tetragonal MnCo5Ga2 [I4/mmm, No. 139] was studied in r2SCAN, from the optical spectrum, where its Drude plasma frequency equals 5.13 eV.
Within r2SCAN, from the optical spectrum, hexagonal Y2In [P6_3/mmc, No. 194] (wavelength: 633, thickness: 10) is found to have a Drude plasma frequency of 2.95 eV.